DFT results

At the r2SCAN meta-GGA level, Cu3In in P63/mmc shows an energy of formation of -0.01 eV/atom.
According to r2SCAN meta-GGA, pyrite-type RuSe2 has a density of 8.08 g/cm³, an energy above competing phases of -186 meV/atom and a cohesive energy of 4.31 eV/atom. In the lab, it shows a density of 8.25 g/cm³ (pyrite) and a cohesive energy of 4.59 eV per atom (heats of formation).